Simulation summary

Ca2SrCl6 (space group P-62m); MACE-MPA-0+D3(BJ) (machine-learned potential) (remark: doubtful: the cell is unstable against strain in DFT); elastic constant C11: 1.69 GPa; elastic constant C12: 108.9 GPa; elastic constant C13: 29.64 GPa; elastic constant C33: 53.07 GPa; elastic constant C44: 23.25 GPa
YZrNb₂Ge₂ (space group P4mm, No. 99); PET-MAD-S 1.6 (machine-learned potential); elastic constant C11: 131.2 GPa; elastic constant C12: 134.8 GPa; elastic constant C13: 59.88 GPa; elastic constant C33: 189.1 GPa; elastic constant C44: 69.95 GPa
In₄NPAs₂ (space group P4̄2m, No. 111); GFN1-xTB (tight binding); elastic constant C11: 78.18 GPa; elastic constant C12: 52.53 GPa; elastic constant C13: 50.47 GPa; elastic constant C33: 77.83 GPa; elastic constant C44: -7.84 GPa
ScPdPtZn (space group F-43m); HSE06 (remark: doubtful: the cell is unstable against strain in DFT); elastic constant C11: 129.3 GPa; elastic constant C12: 147.0 GPa; elastic constant C44: 62.97 GPa
LaBiO₄ (space group I4₁/a, No. 88); PBEsol (remark: doubtful: the cell is unstable against strain in DFT); elastic constant C11: 176.7 GPa; elastic constant C12: 121.9 GPa; elastic constant C13: 67.26 GPa; elastic constant C33: 156.5 GPa; elastic constant C44: 21.05 GPa
Sc2OSeF2 (space group R-3m); SevenNet-l3i5 (machine-learned potential); elastic constant C11: 116.4 GPa; elastic constant C12: 121.9 GPa; elastic constant C13: 79.78 GPa; elastic constant C33: 133.9 GPa; elastic constant C44: 39.37 GPa
ZrNbW₂Ge₂ (space group P4mm, No. 99); PBEsol (remark: doubtful: the cell is unstable against strain in DFT); elastic constant C11: 211.8 GPa; elastic constant C12: 270.9 GPa; elastic constant C13: 120.1 GPa; elastic constant C33: 371.4 GPa; elastic constant C44: 76.44 GPa
Zr₂PdPt₃Al₂ (space group P3m1, No. 156); EAM (force field) (remark: doubtful: it relaxed to a cell whose proportions differ from the given one's by over 8%); elastic constant C11: 135.2 GPa; elastic constant C12: 137.4 GPa; elastic constant C13: 102.6 GPa; elastic constant C33: 204.2 GPa; elastic constant C44: 15.38 GPa
HfTiSi2C4 (space group P3m1); PBEsol (remark: doubtful: the cell is unstable against strain in DFT); elastic constant C11: 306.8 GPa; elastic constant C12: 120.5 GPa; elastic constant C13: 99.41 GPa; elastic constant C33: 364.9 GPa; elastic constant C44: -68.05 GPa
NaScCdCl₆ (space group P3, No. 143); SevenNet-l3i5 (machine-learned potential) (remark: doubtful: the cell is unstable against strain in DFT); elastic constant C11: 17.60 GPa; elastic constant C12: 24.22 GPa; elastic constant C13: 16.80 GPa; elastic constant C33: 92.24 GPa; elastic constant C44: 10.68 GPa
HfPdAgGa (space group F-43m); PET-OMat-S (machine-learned potential); elastic constant C11: 133.6 GPa; elastic constant C12: 135.8 GPa; elastic constant C44: 50.64 GPa
Bi₃FeO (space group Pm3̄m, No. 221); MACE-MPA-0 (machine-learned potential) (remark: not the ground state); elastic constant C11: 100.2 GPa; elastic constant C12: 67.69 GPa; elastic constant C44: -2.36 GPa
LiAsSe2 (space group R3m); PET-OMAD-S (machine-learned potential); elastic constant C11: 89.35 GPa; elastic constant C12: 31.58 GPa; elastic constant C13: 19.18 GPa; elastic constant C33: 91.86 GPa; elastic constant C44: -3.89 GPa
KBrF₂ (space group P6₃/mmc, No. 194); PET-MAD-S 1.6 (machine-learned potential); elastic constant C11: 31.88 GPa; elastic constant C12: 13.18 GPa; elastic constant C13: 16.26 GPa; elastic constant C33: 30.85 GPa; elastic constant C44: -3.43 GPa
AlLa (space group Pm-3m); PET-OMAD-S (machine-learned potential); elastic constant C11: 42.32 GPa; elastic constant C12: 55.81 GPa; elastic constant C44: 34.27 GPa
Sc₂Si₃Ge (space group R3̄m, No. 166); PBEsol (remark: doubtful: the cell is unstable against strain in DFT); elastic constant C11: 153.5 GPa; elastic constant C12: 113.7 GPa; elastic constant C13: 60.87 GPa; elastic constant C33: 90.89 GPa; elastic constant C44: -19.57 GPa